Simulation summary

With HSE06, as a correction to r²SCAN, we obtain for the (100) surface of RbSc3Ta2W2O16 (space group C2/c) an electron affinity (EA) from the HSE06 hybrid functional of -0.89 eV and an ionization energy of the lowest-energy surface (HSE06) of 4.08 eV.